Simulation summary

InPd₂Mg₂ (Immm) was studied in r²SCAN, where its formation enthalpy equals -0.55 eV atom⁻¹.
Within r²SCAN, CaCN₂ (P2₁/c) is found to have a formation enthalpy of -0.96 eV atom⁻¹. In the lab, CaCN2 (R-3m) shows a formation enthalpy of -84 kcal/mol (298 K).
Y6In2C (Fm-3m) was studied in r²SCAN, where its formation enthalpy equals -0.53 eV atom⁻¹.
Within r²SCAN+rVV10, C₁₀H₁₃AgO₂S₂ (P-1) is found to have a formation enthalpy of -0.19 eV atom⁻¹.
SnAlAu₄ (C2/m) was studied in r²SCAN, where its formation enthalpy equals -0.14 eV atom⁻¹.
Within r²SCAN+rVV10, Ba₄SbPCl₂ (P2/m) is found to have a formation enthalpy of -1.95 eV atom⁻¹.
Zn₃Ag₂Mg₄ (P-3m1) was studied in r²SCAN, where its formation enthalpy equals -0.11 eV atom⁻¹.
Within r²SCAN+rVV10, SrAsSe₂F (P4/nmm) is found to have a formation enthalpy of -1.77 eV atom⁻¹.